{"formula": "Rh(001)/scheelite-type LiYF4(101) interface", "xc": "r²SCAN+rVV10 with HSE06 band edges", "electron barrier [eV]": 4.65}
{"formula": "YNi3 on top of AlAs(001)", "xc": "r²SCAN with HSE06 band edges", "remark": "this method failed its lab check", "electron barrier [eV]": 0.44, "hole barrier [eV]": 1.55}
{"formula": "PdPb2 on top of 3C-SiC(001)", "xc": "r²SCAN with HSE06 band edges", "remark": "this method failed its lab check", "electron barrier [eV]": 0.71, "hole barrier [eV]": 1.51}
{"formula": "cubic TaN(100)/AlSb(100) interface", "xc": "r²SCAN+rVV10 with HSE06 band edges", "remark": "this method failed a lab check: a barrier's change between two metals on one substrate", "electron barrier [eV]": 1.16, "hole barrier [eV]": 0.39}
{"formula": "SrTl(100)/BaB2O4(11-20) interface", "xc": "r²SCAN+rVV10 with HSE06 band edges", "remark": "this method failed a lab check: a barrier's change between two metals on one substrate", "electron barrier [eV]": 2.53, "hole barrier [eV]": 4.19}
{"formula": "Sb(0001)/Ca2SnO4(010) interface", "xc": "r²SCAN+rVV10 with HSE06 band edges", "remark": "this method failed a lab check: a barrier's change between two metals on one substrate", "electron barrier [eV]": 0.96, "hole barrier [eV]": 3.52}
{"formula": "K(110)/rock salt-type MgO(001) interface", "xc": "r²SCAN+rVV10 with HSE06 band edges", "electron barrier [eV]": 2.44}
{"formula": "Hf2Si(101)/ZnP2(001) interface", "xc": "r²SCAN+rVV10 with HSE06 band edges", "remark": "this method failed a lab check: a barrier's change between two metals on one substrate", "electron barrier [eV]": 1.05, "hole barrier [eV]": 1.08}